DFT results

At the r²SCAN level, a (100) slab of Pt3Ga5Ge (C2/c, No. 15) (remark: on the PtGaGe side of (100), next to Ga and Ge) shows a r2SCAN energy of N2 fragments coadsorbed on neighboring sites of 2.52 eV.